Simulation summary

| compound | symmetry | system | functional | remark | result |
|---|---|---|---|---|---|
| Pb2ZrTiO6 | I4mm | -2.4% biaxial strain in the (001) plane, other dimensions held | PET-MAD-S 1.6 (machine-learned potential) | - | E_strained − E_unstrained 17.72 meV per atom; average in-plane stress (tensile positive) -9.283 GPa |
| trigonal CdZn4MgO6 | P3m1, #156 | (0001) in-plane biaxial strain of -0.8% | PET-OMAD-S+D3(BJ) (machine-learned potential) | - | E_strained − E_unstrained 0.855 meV per atom; average in-plane stress (tensile positive) -1.449 GPa |
| trigonal InCu2ScO4 | P-3m1, #164 | -2% axial strain in the [1-100] direction | MACE-MPA-0+D3(BJ) (machine-learned potential) | - | E_strained − E_unstrained 2.549 meV per atom; uniaxial tensile stress (negative in compression) -3.024 GPa |
| rhombohedral Zr5Hf2N7 | R-3m, #166 | (0001) in-plane biaxial strain of -2.25% | SevenNet-0 (machine-learned potential) | - | E_strained − E_unstrained 13.29 meV per atom; average in-plane stress (tensile positive) -8.000 GPa |
| 10H-zinc(II) sulfide | - | -1% axial strain in the [1-100] direction | Stillinger-Weber (force field) | - | E_strained − E_unstrained 0.401 meV per atom; uniaxial tensile stress (negative in compression) -0.661 GPa |
| Ga3PAs2 | Cm | +2% uniaxial strain along [010] | GFN1-xTB (tight binding) | - | E_strained − E_unstrained 2.267 meV per atom; uniaxial tensile stress (negative in compression) 1.566 GPa |
| hexagonal cadmium(II) telluride | - | uniaxially strained by -1.5% along [0001], zero transverse strain | bond-order (force field) | - | E_strained − E_unstrained 1.552 meV per atom; uniaxial tensile stress (negative in compression) -0.979 GPa |
| CoC2N2S2 | - | sheet, +3% uniaxial strain in its plane, at right angles to a shortest lattice vector | MACE-MPA-0 (machine-learned potential) | - | E_strained − E_unstrained 7.772 meV per atom; uniaxial membrane stress (negative in compression) 3.222 N/m |
| cubic ordered Mg0.5Cd0.5Ga2O4 | F-43m, #216 | -1% axial strain in the [110] direction | GFN1-xTB (tight binding) | - | E_strained − E_unstrained 0.322 meV per atom; uniaxial tensile stress (negative in compression) -0.853 GPa |
| monoclinic ZnGeN2 (zinc germanium dinitride) | P21/c, #14 | +1% axial strain in the [100] direction | LDA | - | E_strained − E_unstrained 0.733 meV per atom; uniaxial tensile stress (negative in compression) 2.036 GPa |
| tetragonal NiCoTiSi6 | I4mm, #107 | +4.5% axial strain in the [100] direction | PBE | doubtful | E_strained − E_unstrained 12.73 meV per atom |
| wurtzite HgTe | P63mc | +1.5% biaxial strain in the (11-20) plane, other dimensions held | PET-MAD-S 1.6+D3(BJ) (machine-learned potential) | - | E_strained − E_unstrained 4.657 meV per atom; average in-plane stress (tensile positive) 1.347 GPa |
| tetragonal In2CaSi2 | P4mm, #99 | +0.5% axial strain in the [001] direction | PET-OMat-S (machine-learned potential) | - | E_strained − E_unstrained 0.090 meV per atom; uniaxial tensile stress (negative in compression) 0.210 GPa |
| monoclinic VTa3Se10 | Cm, #8 | (001) in-plane biaxial strain of -1% | MACE-MPA-0 (machine-learned potential) | doubtful: it relaxed to a cell whose proportions differ from the given one's by over 8% | E_strained − E_unstrained 0.799 meV per atom; average in-plane stress (tensile positive) -0.419 GPa |
| monoclinic ordered MgGe0.5Si0.5N2 | Pc, #7 | +0.75% axial strain in the [010] direction | PET-OMat-S (machine-learned potential) | - | E_strained − E_unstrained 0.416 meV per atom; uniaxial tensile stress (negative in compression) 1.619 GPa |
| trigonal Ga5InSbAs5 | P3m1, #156 | +2% biaxial strain parallel to (0001), zero out-of-plane strain | PBEsol | - | E_strained − E_unstrained 8.399 meV per atom; average in-plane stress (tensile positive) 2.733 GPa |